Calculated properties

We ran r2SCAN with spin–orbit coupling on p-type conduction in BaSb (P-62m, #189) (remark: The undoped crystal's own electrons and holes change the coefficient by 10 μV/K or more up to 10¹⁹ per cm³ at 600 K and up to 10²⁰ at 900 K, and the second set's often at heavier doping and lower temperature too. Those values, of which some even have their sign reversed, hang on the gap, and on giving electrons and holes the same relaxation time. r2SCAN usually makes a gap too narrow. HSE06 gives these bands a gap of 0.51 eV) and found that its thermoelectric power at 900 K and a carrier density of 1e+18 cm⁻³ is -232 uV/K, its thermoelectric power at 900 K and a carrier density of 1e+19 cm⁻³ is -165 uV/K, its thermoelectric power at 900 K and a carrier density of 1e+20 cm⁻³ is 159 uV/K and its thermoelectric power at 900 K and a carrier density of 1e+21 cm⁻³ is 82 uV/K.

We ran PBEsol with spin–orbit coupling on RuZr6Te2 (P-62m, #189) and found that its plasma frequency ωp is 3.4 eV, its root mean square electron velocity on the Fermi surface is 0.35 ×10⁶ m/s, its logarithmic average phonon frequency ω_log is 14 meV, its ħω̄_2 is 16 meV, its λ⟨ω²⟩ is 140 meV² and its energy below which phonons contribute 50% of the EPC constant λ is 14 meV.

We ran r2SCAN+rVV10 on In2Mg2Te5 (P-3m1, #164) (temperature: 300 K) and found that its lattice contribution to the thermal conductivity along a within one grain of size 100 nm is 1.6 W/(m K), its lattice thermal conductivity along the b axis within a single 100 nm grain is 1.6 W/(m K) and its c-axis lattice thermal conductivity of a single 100 nm grain is 0.40 W/(m K).

We ran DFT (r2SCAN) on Hf2N (P-3m1, #164) and found that its Tc with μ* = 0.10 is 4.0 K and its Tc with μ* = 0.16 is 1.7 K.